At the r2SCAN+rVV10 level, matlockite-type SrIF shows a net magnetic moment of 0.00 μB per atom.
According to GGA-PBEsol, Tc2Ga3Ge3 (P21/c) has a net magnetic moment of 0.00 μB per atom.
At the a calculation of effective masses (r2SCAN on HSE06's structure, without spin-orbit coupling) level, SrZn₄O₅ (No. 38) shows a mean hole mass of 2.06 mₑ, a density-of-states mass of the electrons of 0.28 mₑ, an electron mass in the lightest direction of 0.28 mₑ, an electron mass in the heaviest direction of 0.29 mₑ, an electrons' distance to the next band at their edge of 3.36 eV and a density-of-states mass of the holes of 2.66 mₑ.
According to r2SCAN+rVV10, from the optical spectrum, Cs₂Pd₃Bi₃ (No. 187) (wavelength: 633, thickness: 10) has a plasma energy of the free electrons of 2.68 eV.